## BiGe₂Sb₃Te₈ (Cm), isolated sheet, layer number N = 1
rev-vdW-DF2 results
remark: doubtful
electron affinity: 4.41 eV

## CdSSeZn(112̄0) surface (R3m), 4.1-Å-thick slab
PBE+D3(BJ) results
electron affinity: 3.70 eV